Calculated properties

compound	symmetry	theory	result
monoclinic MgPb$_{2}$SnTeS$_{3}$	Pm	PET-OMat-S (machine-learned potential)	Hill shear modulus 18.21 GPa; isotropic Young's modulus in the Voigt–Reuss–Hill (VRH) scheme 46.68 GPa; highest zone-center phonon frequency of the computed cell 260.4 cm⁻¹; mixing energy relative to MgPb$_{2}$SnTe$_{4}$ and MgPb$_{2}$SnS$_{4}$ in the P2/m structure 12.63 meV/atom; Voigt-Reuss-Hill Poisson ratio ν$_{VRH}$ 0.282; polycrystalline longitudinal elastic wave velocity v$_{l}$ 3.164 km s⁻¹
tetragonal rubidium tellurate	I4/mmm	SevenNet-l3i5 (machine-learned potential)	Hill shear modulus 29.89 GPa; isotropic Young's modulus in the Voigt–Reuss–Hill (VRH) scheme 71.16 GPa; elastic stiffness coefficient c$_{11}$ 146.4 GPa; elastic stiffness coefficient c$_{12}$ 18.23 GPa; elastic stiffness coefficient c$_{13}$ 14.22 GPa; elastic stiffness coefficient c$_{33}$ 34.58 GPa
Pd2Si	P4/nmm	PET-OMat-S (machine-learned potential)	Hill shear modulus 43.36 GPa; isotropic Young's modulus in the Voigt–Reuss–Hill (VRH) scheme 119.4 GPa; elastic stiffness coefficient c$_{11}$ 187.5 GPa; elastic stiffness coefficient c$_{12}$ 146.2 GPa; elastic stiffness coefficient c$_{13}$ 127.1 GPa; elastic stiffness coefficient c$_{33}$ 305.3 GPa
tetragonal zinc germanium dinitride	I-42d	PET-OMat-S (machine-learned potential)	Hill shear modulus 94.85 GPa; isotropic Young's modulus in the Voigt–Reuss–Hill (VRH) scheme 237.1 GPa; elastic stiffness coefficient c$_{11}$ 238.6 GPa; elastic stiffness coefficient c$_{12}$ 112.0 GPa; elastic stiffness coefficient c$_{13}$ 123.2 GPa; elastic stiffness coefficient c$_{33}$ 229.3 GPa